Computed values

B2GP-PLYP-D3(BJ)//ωB97X-D3(BJ) gives dissociative electron capture by gaseous TeH(CF3) to give Te(CF3)⁻ and atomic hydrogen (remark: not checked against measurements) a thermodynamic threshold energy at 0 K of 0.08 eV.

DFT (r2SCAN) predicts that an O atom (neighbours Zn at 1.94 Å (which has 4 O), Zn at 1.94 Å (4 O), Zn at 1.99 Å (4 O), In at 2.35 Å (6 O); 2.37 Å from the defect) with the most spin in its sphere at interstitial H (charge 0; as H on metal; nearest metals Zn at 1.8 Å, Zn at 2.0 Å, In at 2.2 Å, Zn at 3.1 Å and Zn at 3.1 Å) in non-crystalline In-Zn oxide of metal composition In:Zn = 1:2 (remark: a learned potential made the glass; the structure isn't a minimum in HSE06; this form is never the stable one in HSE06) has a s-projected atomic spin population (PAW sphere) of 0.005 electrons and a np↑ − np↓ within the atomic PAW sphere of 0.173 electrons.

r2SCAN+rVV10 gives Ru single atom on pristine InSe monolayer, free-standing (remark: not checked against measurements; may not be converged; a trap on the path costs more to leave; this method shows no barrier at that structure) a cross-layer diffusion barrier starting at the landing site of -0.15 eV.

rev-vdW-DF2 predicts that an ordered monolayer of the sulfonic acid C18H38O3S (R-SO3H → RSO3* + H*, R = octadecyl, H* on a surface anion) on bare (001) surface of the monoclinic polymorph of WO3 (3.69 molecules per nm², 2 per cell) (remark: this kind of calculation missed its lab check; such tilts were far too large) has a mean tilt angle θ of the tails relative to the surface normal of 48 °.

optB88-vdW//r2SCAN+rVV10 predicts that an inhibitor layer of (dimethylamino)dimethyl(3,3,3-trifluoropropyl)silane (bound by SiMe2(C2H4CF3)(NMe2) + H* → SiC5H10F3* + C2H7N) on amorphous SiO2 surface with an OH density of 4.1 nm⁻² (1.45 nm² cell) (remark: r2SCAN+rVV10 missed its lab check on layers' densities and losses; one patch of a glass that a learned potential made; the slab has a lower form) has a differential reaction energy per molecule between coverages of 0 and 0.7 nm⁻² of -1.36 eV, a differential reaction energy per molecule between coverages of 0.7 and 1.4 nm⁻² of -1.32 eV, a differential reaction energy per molecule between coverages of 1.4 and 2.1 nm⁻² of -1.20 eV and a differential reaction energy per molecule between coverages of 2.1 and 2.8 nm⁻² of -0.77 eV.

ωB97M-V//ωB97X-D3(BJ) gives the gas-phase dissociative electron attachment e⁻ + In(OMe)3 → In(OMe)2 + OCH3⁻ (remark: not checked against measurements) a thermodynamic threshold energy at 0 K of 1.33 eV.

In the lab, TaSi2 (P6222) shows a work function of 4.71 eV (298 K). optB88-vdW//rev-vdW-DF2 predicts that the (10-10) surface plane of hexagonal tantalum disilicide (TaSi2) (space group No. 181) (outer planes as cut: Si2/Si/Ta2/Si at depths of 0.0/0.7/1.4/2.2 Å) (remark: not checked against measurements) has an electron work function of 4.64 eV.

rev-vdW-DF2 predicts that substitutional defect Hf_S in an unsupported 2H-MoS2 sheet one monolayer thick (remark: such values missed their lab check) has a transition level ε(0/+1) measured from the VBM of 0.13 eV, a donor ionization energy (0/+1) of 1.60 eV and a Fermi-level position of the +1/0 charge-state transition, with the vacuum level as zero of -6.03 eV.